## O at an interstitial site in amorphous InGaZnO4 formed by cooling at 3 K/ps, charge -2, as an oxide ion, with O bonded to Zn at 1.95 Å, Zn at 1.99 Å, Zn at 2.09 Å, In at 2.20 Å
DFT-r2SCAN results
remark: a learned potential made the glass
highest local vibrational mode frequency of the defect (harmonic, frozen host): 528 1/cm
Bader partial charge on that oxygen: -1.27 e